Computed values

compound	system	functional	remark	transition level above valence band of Si (+2/+1) [eV]	transition level above valence band of Si (+2/0) [eV]	transition level above valence band of Si (+1/0) [eV]
regular Si-Si bond with an added S atom near the SiO$_{2}$/Si(001) interface	a-SiO$_{2}$ side of interface 2, d = 0.2 Å	TASK	one site in one model; one charge is only metastable; includes a wider rearrangement of the stack; the same calculation in HSE06 missed its lab check	-0.45	-0.79	-1.14